Simulation summary

Calculations on ordered ZrS0.5Se1.5 in C2, No. 5 with LAK yield a harmonic mean of the directional hole effective masses of 2.458 m_0.
With GGA-PBE, we obtain for ordered Ga0.4Al0.6As in I-4m2, No. 119 (+0.8% isotropic strain within the (001) plane) a harmonic mean of the directional hole effective masses of 0.166 m_0, a strain energy per atom of 0.934 meV per atom and a mean in-plane stress (negative in compression) of 0.830 GPa.